With r2SCAN+U, we obtain for RbCa2NpBr8 in P2/m a Br 4p-band center vs. VBM (occupied states) of -2.16 eV.

Calculations on AuPt2Sr3 in Cmmm with DFT-r2SCAN yield a bulk modulus B of 54 GPa.

With r2SCAN+rVV10, we obtain for W3Se2S4 in P3m1 a calculated slope of the minimum direct gap vs. ln(V/V0) of -1.54 eV and an incompressibility K of 36.3 GPa.

Calculations on Al5Fe3O12 in C2/m with r2SCAN+U yield a first-order pressure coefficient of the electronic gap of 9.0 meV/GPa, a calculated change in band gap per unit volumetric strain of -1.76 eV, a slope of ln(magnetic moment) vs. ln(volume) of 0.03 and an incompressibility K of 196 GPa.